Computed values

Q: What does DFT (PBEsol) give for the band of the O-H stretch of OH bonded to Si (one mode per cell) at the reacting site before the step Sn-O-H* + HfCl4 → Sn-O-HfCl3* + HCl (earlier: SnCl4 binds at O-H and loses Cl as HCl, then H2O replaces the grafted group's Cl with OH, releasing HCl (three times)) on α-cristobalite SiO$_2$(101) surface with 4.9 single silanol groups per nm² (supercell cross-section 1.6 nm²) (remark: not checked against measurements)?
A: The out-of-plane IR intensity per cell is 7.6 km/mol.